DFT results

Calculations on interstitial Si (Si$_\text{i}$) in B-Nb$_{2}$O$_{5}$ (best-case growth conditions for incorporation, μ_Si = -2.67 eV with the elemental standard state as zero) with r²SCAN with HSE06 band edges + a polaron self-interaction correction (remark: a lower state may be missing; not checked against measurements) yield a formation energy at the VBM for charge state +3 of -8.66 eV.
Calculations on the reaction SiHN(CH$_{3}$)$_{2}$* → N(CH$_{3}$)$_{2}$* + SiH* on Ru/Si-terminated CsCl-type RuSi(110) with r²SCAN+rVV10//rev-vdW-DF2 (remark: the same calculation in rev-vdW-DF2 missed its lab check) yield an activation energy from the adsorbed reactant of 1.12 eV.
Calculations on the reaction Ru(dmbd)(CO)3 → C9H9O3Ru* + H* (by C-H scission; Ru(dmbd)(CO)3 = tricarbonyl(2,3-dimethylbutadiene)ruthenium) at a full inhibitor layer of ethanol (bound by EtOH → C2H5O* + ½ H2; 5.7 per nm²) on bare Ru(0001) surface (supercell area of 1.57 nm²) with optB88-vdW//r²SCAN+rVV10 (remark: not checked against measurements; the inhibitors move aside, over an unknown barrier) yield an energy of the adsorbed products relative to the separated reactants of 0.60 eV.
With ωB97M-V//r²SCAN+rVV10, we obtain for the etch step (*N)2(*NH)Si(NH2) + HF(g) → (*N)(*NH)SiF(NH2) + *NH (HF breaking the Si-N back bond (to *N)) on β-Si3N4(0001) with 6.0 NH2 and 6.0 NH per nm² (1.50 nm² cell) (remark: r2SCAN+rVV10 missed its lab check on barriers; a higher saddle may lie on the way) an activation barrier relative to the adsorbed state of 1.84 eV and a transition-state energy relative to the separated reactants of 1.16 eV.
With RPBE//rev-vdW-DF2, we obtain for CoOCp adsorbed on Co(0001) (remark: the same calculation in rev-vdW-DF2 missed its lab check) a formation energy referenced to solid Co and gas-phase CH$_{4}$, H$_{2}$O and H$_{2}$ of 6.61 eV.
Calculations on a vacancy–Ge defect pair (VO–GeSi) in low quartz (SiO$_{2}$) (charge +2, atom: Ge with 3 O at 1.67 to 1.69 Å, part of the defect) with r²SCAN ΔSCF (remark: such values missed their lab check; an unsure alignment) yield a Ge 2p BE shift referenced to the germanium-on-silicon defect with charge 0 of 2.93 eV and an initial-state term of ΔE$_{B}$(Ge 2p) (reference: Ge on the Si site, defect charge 0) of 3.10 eV.
With HSE06 on r²SCAN geometries, we obtain for a Zn atom (bonded to 4 O; 2.86 Å from the defect) at an O vacancy holding two H (charge 0; as two H on metals; the missing O was bonded to 4 In and 1 Zn; nearest metals Zn at 1.7 Å, In at 2.4 Å, In at 2.6 Å, In at 2.7 Å and In at 2.7 Å) in In-Zn-O in the amorphous phase (In:Zn at. ratio 5:1) (remark: such values missed their lab check; a learned potential made the glass) a ⁶⁷Zn quadrupole coupling constant (C_Q) of -22.1 MHz.
Calculations on interstitial H near the interface of SiO2 on the polar faces of 4H-SiC (0.3 Å into the amorphous SiO2 from interface 2, the C face, (000-1), of 4H-SiC against SiO2, bonded to 1 C + 1 Si at charge +1, bonded to 1 Si at charge -1, Fermi level at the VBM of 4H-SiC, against H2 molecules) with DFT-r2SCAN (remark: one site in one model; not checked against measurements) yield a formation energy (q = +1) of 0.70 eV and a formation energy (q = 0) of 1.82 eV.
Calculations on an O–Ga defect pair (ON–GaAl) in wurtzite AlN (P6$_{3}$mc, no. 186) (charge +1, atom: N with 3 Al at 1.89 to 1.90 Å and 1 Ga at 1.90 Å, 1.9 Å from the defect) with DFT-r2SCAN yield a ground-state partial charge on nitrogen from Bader analysis of -2.18 e and a Bader charge difference Δq of N (defective minus pristine crystal) of 0.23 e.
Calculations on an O atom (bonded to 2 In and 1 Ga at 1.84 to 2.26 Å) in amorphous InGaZnO4 (cooled at 270 K/ps) (defect-free, quenched sample 8) with HSE06 on r²SCAN geometries (remark: such values missed their lab check; a learned potential made the glass) yield a ¹⁷O quadrupole coupling C_Q (eQV_zz/h) of 4.26 MHz.
With transition-state theory on r²SCAN+rVV10, we obtain for the etch step (*Ge)(*GeH)(*Si)Si(OH) + HF(g) → (*Ge)(*Si)SiF(OH) + *GeH2 (HF breaking the Si-Ge dimer bond) on Si0.5Ge0.5(100), with OH on each dimer's Si and H on its Ge, on alternate sides of the row (at the Si that starts bonded to O at 1.66, Si at 2.36, Ge at 2.40 and Ge at 2.46 Å, whose 2.46 Å bond breaks, 1.22 nm² cell) (remark: this method missed its lab check on barriers; one random arrangement of the alloy) a log10 of the reaction rate per free site in s⁻¹ from the gas phase at 1 Torr and 250 °C of -6.1, a log10 of the reaction rate per free site in s⁻¹ from the gas phase at 1 Torr and 600 °C of -2.5, a base-10 logarithm of the first-order rate constant in s⁻¹ for reaction of the adsorbed reactant at 25 °C of -12.9, a base-10 logarithm of the first-order rate constant in s⁻¹ for reaction of the adsorbed reactant at 250 °C of -1.8 and a base-10 logarithm of the first-order rate constant in s⁻¹ for reaction of the adsorbed reactant at 600 °C of 4.1.
With DFT-HSE06, we obtain for an N dangling bond (backed by two Si) near the interface of Si3N4 on the polar faces of Al0.25Ga0.75N (3.3 Å into the amorphous Si3N4 from interface 1, the metal face, (0001), of Al0.25Ga0.75N against Si3N4, Fermi level at the VBM of Al0.25Ga0.75N, against H2 molecules) (remark: one site in one model; not checked against measurements) a formation energy of the charge state +1 defect from the hydrogen-passivated site of 2.24 eV and a formation energy of the charge state 0 defect from the hydrogen-passivated site of 2.53 eV.